DFT results

non-crystalline In-Zn oxide of metal composition In:Zn = 2:1, In atom (bonded to 6 O at 2.15 to 2.25 Å), pristine structure from quench run 7; r2SCAN with semicore states (remark: such values missed their lab check, which had only other elements; a learned potential made the glass); nuclear quadrupole interaction constant C_Q(¹¹⁵In) -111 MHz
a-InGaZnO (In:Ga:Zn = 10:1:1), In atom (neighbours O at 2.05, 2.13, 2.15, 2.28 and 2.29 Å; H at 1.92 Å; nearest metal In at 3.19 Å; 1.92 Å from the defect) at interstitial H (charge -1; as H on metal; nearest metals In at 1.9 Å, In at 2.1 Å, Ga at 2.3 Å, Ga at 2.6 Å and In at 2.8 Å); HSE06 on r2SCAN geometries (remark: such values missed their lab check, which had only other elements; a learned potential made the glass; usually not the lowest form at this charge); nuclear quadrupole interaction constant C_Q(¹¹⁵In) -151 MHz; quadrupolar asymmetry 0.71
a-InGaZnO (In:Ga:Zn = 4:1:1), In atom (bonded to 5 O; 3.03 Å from the defect) at interstitial H (charge +1; as a hydroxyl; nearest metals In at 2.6 Å, In at 2.7 Å, In at 2.7 Å, In at 3.0 Å and In at 3.1 Å); HSE06 on r2SCAN geometries (remark: such values missed their lab check, which had only other elements; a learned potential made the glass); nuclear quadrupole interaction constant C_Q(¹¹⁵In) 240 MHz
non-crystalline In-Ga oxide of metal composition In:Ga = 1:1, In atom (bonded to 5 O; 3.60 Å from the defect) at two interstitial H from a split H2 (charge 0; as one H on metal and a hydroxyl; the metals nearest to either H are In at 1.8 Å, Ga at 2.3 Å, In at 2.7 Å, In at 2.7 Å and In at 2.8 Å); LAK on r2SCAN geometries (remark: such values missed their lab check, which had only other elements; a learned potential made the glass); nuclear quadrupole interaction constant C_Q(¹¹⁵In) -421 MHz
a-InGaZnO (In:Ga:Zn = 3:2:1), In atom (bonded to 5 O; to 6 O without the defect; 3.89 Å from the defect) at an O vacancy with one H 2.8 Å away (charge -1; as H on metal; the missing O was bonded to 4 In; the metals nearest to the vacant site are In at 1.7 Å, In at 2.0 Å, In at 2.2 Å, In at 2.4 Å and Ga at 3.4 Å); LAK on r2SCAN geometries (remark: such values missed their lab check, which had only other elements; a learned potential made the glass; it may ionize in a larger cell; metals trap two of the electrons, and in HSE06 such forms are almost never as stable as charge +1); nuclear quadrupole interaction constant C_Q(¹¹⁵In) 280 MHz
a-InGaZnO (In:Ga:Zn = 3:1:1), In atom (bonded to 6 O at 2.04 to 2.33 Å), pristine structure from quench run 5; r2SCAN with semicore states (remark: such values missed their lab check, which had only other elements; a learned potential made the glass); nuclear quadrupole interaction constant C_Q(¹¹⁵In) 214 MHz
non-crystalline In-Zn oxide of metal composition In:Zn = 5:1, In atom (bonded to 5 O; 2.93 Å from the defect) at an O vacancy holding one H (charge +1; as H on metal; the missing O was bonded to 4 In; nearest metals In at 2.0 Å, In at 2.4 Å, In at 2.4 Å, In at 2.9 Å and In at 3.4 Å); r²SCAN (remark: such values missed their lab check, which had only other elements; a learned potential made the glass); nuclear quadrupole interaction constant C_Q(¹¹⁵In) -329 MHz; quadrupolar asymmetry 0.66
non-crystalline In-Ga oxide of metal composition In:Ga = 3:1, In atom (bonded to 6 O at 2.05 to 2.34 Å), pristine structure from quench run 6; r2SCAN with semicore states (remark: such values missed their lab check, which had only other elements; a learned potential made the glass); nuclear quadrupole interaction constant C_Q(¹¹⁵In) -272 MHz
amorphous In₂O₃, In atom (bonded to 5 O; to 6 O without the defect; 2.95 Å from the defect) at interstitial H (charge -1; as a hydroxyl; nearest metals In at 2.5 Å, In at 2.6 Å, In at 2.7 Å, In at 2.9 Å and In at 3.0 Å); HSE06 on r2SCAN geometries (remark: such values missed their lab check, which had only other elements; a learned potential made the glass; it may ionize in a larger cell; metals trap two of the electrons, and in HSE06 such forms are almost never as stable as charge +1); nuclear quadrupole interaction constant C_Q(¹¹⁵In) 130 MHz
a-InGaZnO (In:Ga:Zn = 1:2:1), In atom (bonded to 5 O; 3.64 Å from the defect) at an O vacancy holding one H (charge +1; as H on metal; the missing O was bonded to 2 Ga and 1 Zn; nearest metals Ga at 1.6 Å, Zn at 2.6 Å, Ga at 2.7 Å, Ga at 2.9 Å and Ga at 3.1 Å); HSE06 on r2SCAN geometries (remark: such values missed their lab check, which had only other elements; a learned potential made the glass); nuclear quadrupole interaction constant C_Q(¹¹⁵In) -116 MHz